Al3GaIn2Te6, sheet by DFT-PBE (remark: doubtful: the cell and its end members may not have kept one structure) -> mixing enthalpy ΔH_mix with respect to GaAlTe2 and InAlTe2 in the same 2D structure 0.361 meV atom⁻¹
hexagonal Ga3N8Nb3 (P-6, No. 174) by DFT (LDA) -> harmonic mean of the directional hole effective masses 1.135 mₑ
tetragonal Ba4In2S5Te2 (P4/mbm, No. 127), v_In^0, 26-atom cell by DFT-PBE -> largest atomic shift in the host crystal 0.300 angstrom
orthorhombic Bi2Ca2OSr2 (Imm2, No. 44) by PBE+D3 -> theoretical min. direct gap 0.999 eV
(100)-oriented tetragonal CoGa3 surface (P4_2/mnm, No. 136), 12.5 Å film by PET-OMat-S (machine-learned potential) -> surface energy per unit area 1.40 J m⁻²
w-BN (P63mc), (10-10) surface, 6.6 Å film by revPBE -> conduction band minimum below the vacuum level 1.15 eV; vs experiment: BN (cubic, F-43m): electron affinity = -0.3 eV
hexagonal Ge3N8Si3 (P-6, No. 174), S_N (next to 2 Ge and 1 Si), 1 in 16 by DFT-PBEsol -> lattice constant a 7.834 angstrom, c-axis lattice parameter 2.996 angstrom, mean dopant–neighbour distance over the 3 closest atoms 2.297 angstrom, change in cell volume per atom 1.301 %
trigonal SSeW (P-3m1, No. 164), sheet, 3 layers by PBE0@PBE (remark: doubtful) -> ionization energy 5.82 eV
tetragonal silicon carbide (I-4m2, No. 119), v_C^0, under +1% of biaxial strain in the (001) plane, 32-atom cell by r²SCAN+D4 -> net spin magnetisation per cell 2 μ_B, largest on-site spin moment 0.127 μ_B
Cd4S3Te (P3m1), Sb substituting for S (site 2 of 3), 1 in 12 by DFT-PBEsol (remark: doubtful: the moment doesn't fit the electron count, so bands are partly filled on this k-mesh) -> net spin magnetisation per cell 0.558 μ_B, largest on-site spin moment 0.072 μ_B
monoclinic HZO (P2_1/m, No. 11) by HSE06@PBE -> theoretical min. direct gap 6.341 eV
CaC2-type LuC2 (I4/mmm), (100) surface, 3.5 Å film by DFT (r2SCAN) -> N(E) within ~0.2 eV of E_F 0.252 states/eV per atom